We ran HSE06@PBE on a sheet of In2SeS (R3m) (4 layers) and found that its calculated min. direct gap is 1.345 eV.
When the (112̄0) surface plane of BaCaF₄ (R3̄m, #166) (10.3 Å thick) is calculated with PBE0@PBE, the calculated min. direct gap is 8.079 eV.
When a 2D form of HO₂Sc (Cmc2₁, #36) (3-layer) is calculated with DFT-HSE06, the calculated min. direct gap is 5.459 eV.
When a (110)-oriented slab of AlP (approximately 10 Å thick) is calculated with DFT-HSE06, the calculated min. direct gap is 2.006 eV.
When the (010) surface plane of GaO₄Ta (Pmc2₁, #26) (10.0 Å thick) is calculated with DFT-PBE, the calculated min. direct gap is 2.957 eV.
We ran DFT (LDA) on LiBiCl4 (C2/m) and found that its calculated min. direct gap is 2.693 eV.
We ran HSE06@PBE on Cs₂Se (Pnma, #62) and found that its calculated min. direct gap is 2.760 eV.
When the (001) surface of KF (Fm-3m) (15.9 Å film) is calculated with PBE+D3, the calculated min. direct gap is 5.278 eV. Measurements on bulk KF (NaCl structure, Fm-3m) find a band gap of 10.72 eV.
We ran DFT-PBEsol on Al₄As₂PSb (R3m, #160) and found that its calculated min. direct gap is 0.606 eV.
We ran DFT-HSE06 on the (112̄0) surface plane of CuPt-ordered AlAs₂Ga (10.1 Å thick) and found that its calculated min. direct gap is 1.860 eV.
We ran vdW-DF-cx on CdSb (Pbca) (remark: doubtful: the gap is so narrow that the bands may be crossed or inverted) and found that its calculated min. direct gap is 0.274 eV.
We ran HSE06@PBE on the (010) surface plane of GeSi₂ (Imma, #74) (11.7 Å film with H-terminated surfaces) and found that its calculated min. direct gap is 1.453 eV.